{"compound": "Rh2GeSb", "space_group": "Pmc21", "method": "r2SCAN", "unscreened Drude plasma energy [eV]": 3.60, "lowest of the three principal unscreened plasma energies [eV]": 2.62, "lowest-energy plasmon [eV]": 19.69, "solar energy absorption of an opaque layer [%]": 50, "T_lum (film thickness 10 nm) [%]": 20, "hyperbolic bandwidth [eV]": 0.10}
{"compound": "Ti3Nb3Ir2", "space_group": "R32", "method": "r2SCAN", "modulus of rigidity (G) [GPa]": 83.1, "modulus of elasticity [GPa]": 220, "transverse contraction ratio": 0.32, "density ρ [g/cm3]": 10.3, "hydrostatic bulk modulus [GPa]": 208, "universal elastic anisotropy (AU)": 0.32}
{"compound": "PtCs3O4", "space_group": "I4/mmm", "method": "r2SCAN", "m* of holes parallel to the (001) plane [mₑ]": 9.2, "hole effective mass along [001] [mₑ]": 5.9}
{"compound": "HfBa4As4", "space_group": "P42/nmc", "method": "r²SCAN+rVV10", "mean Bader effective charge QB of Ba [e]": 1.33, "mean Bader effective charge QB of Hf [e]": 1.59, "mean Bader effective charge QB of As [e]": -1.73}
{"compound": "RhPdAl4", "space_group": "C2/m", "method": "r2SCAN", "4d orbital population per Rh atom (occupied states)": 8.5, "centroid of the occupied Rh 4d PDOS (EF = 0) [eV]": -3.52, "4d orbital population per Pd atom (occupied states)": 9.3, "centroid of the occupied Pd 4d PDOS (EF = 0) [eV]": -4.59, "3p orbital population per Al atom (occupied states)": 2.2, "centroid of the occupied Al 3p PDOS (EF = 0) [eV]": -4.67}
{"compound": "lanthanum dioxycarbonate", "space_group": "Cmcm", "method": "r2SCAN", "elastic modulus c11 [GPa]": 156, "elastic modulus c12 [GPa]": 82.1, "elastic modulus c13 [GPa]": 78.7, "elastic modulus c22 [GPa]": 153, "elastic modulus c23 [GPa]": 92.7, "elastic modulus c33 [GPa]": 244}
{"compound": "La4MgIn3", "space_group": "I4/mmm", "method": "r2SCAN", "La 5d projected DOS at the Fermi level (states/eV per La atom)": 1.18, "La 4f projected DOS at the Fermi level (states/eV per La atom)": 0.099, "In 5s projected DOS at the Fermi level (states/eV per In atom)": 0.037, "In 5p projected DOS at the Fermi level (states/eV per In atom)": 0.38}
{"compound": "PuScCaO6", "space_group": "P-31c", "method": "r²SCAN shifted to the HSE06 gap", "direct absorption onset at α = 1 μm⁻¹ [eV]": 3.26, "calculated blueshift of the absorption onset from the bandgap [eV]": 0.18, "direct absorption onset at α = 10 μm⁻¹ [eV]": 3.55, "absorption coefficient at 589 nm from direct transitions [per μm]": 0.00, "maximum theoretical PV efficiency for a 0.5-micrometer-thick absorber (direct absorption only) [%]": 2.5}
{"compound": "Ta3B2", "space_group": "P4/mbm", "method": "r2SCAN", "Ta 5d projected DOS at the Fermi level (states/eV per Ta atom)": 0.31, "B 2p projected DOS at the Fermi level (states/eV per B atom)": 0.079}
{"compound": "AuTi3O", "space_group": "Cmcm", "method": "r2SCAN", "C_abs/V of a small sphere in water (400–700 nm) [μm²/μm³]": 15, "C_abs/V of a small sphere in water (700–1350 nm) [μm²/μm³]": 4.2}
{"compound": "Ir3CeSi2", "space_group": "Imma", "method": "r2SCAN", "site-projected magnetic moment of Ce [μB]": 0.85}
{"compound": "Zr3HfO8", "space_group": "I-42m", "method": "r2SCAN", "mean Bader effective charge QB of Hf [e]": 2.74, "mean Bader effective charge QB of Zr [e]": 2.70, "mean Bader effective charge QB of O [e]": -1.36}
{"compound": "strontium thioaluminate", "space_group": "I422", "method": "r2SCAN", "pressure coefficient of the band gap dE_g/dP [meV/GPa]": -9.1, "calculated dE_g/d ln V [eV]": 0.35, "calculated slope of the minimum direct gap vs. ln(V/V0) [eV]": 0.84, "hydrostatic bulk modulus [GPa]": 37.9}
{"compound": "CaCrO(AsO4)", "space_group": "C2/c", "method": "r²SCAN+U", "remark": "elastically unstable", "elastic modulus c44 [GPa]": 31.7, "elastic modulus c55 [GPa]": 78.0, "elastic modulus c66 [GPa]": 36.4, "elastic modulus c15 [GPa]": 33.0, "elastic modulus c25 [GPa]": 0.6, "elastic modulus c35 [GPa]": -22.5}
{"compound": "InSr2NaBr6", "space_group": "R3", "method": "r²SCAN+rVV10", "density-of-states mass of conduction electrons [mₑ]": 0.96, "conduction band effective density of states Nc at 300 K [per cm³]": 2.4e+19, "energy separation to the next conduction band [eV]": 1.04, "mh [mₑ]": 5.0, "density of states effective mass of holes [mₑ]": 7.0, "effective valence band density of states (300 K) [per cm³]": 4.6e+20}
{"compound": "Pd6Cu2In", "space_group": "C2/m", "method": "r2SCAN", "imaginary part of the dielectric constant due to interband transitions at 0.5 eV": 109, "imaginary part of the dielectric constant due to interband transitions at 0.75 eV": 67, "imaginary part of the dielectric constant due to interband transitions at 1 eV": 47, "imaginary part of the dielectric constant due to interband transitions at 1.25 eV": 38, "imaginary part of the dielectric constant due to interband transitions at 1.5 eV": 28, "imaginary part of the dielectric constant due to interband transitions at 2 eV": 19}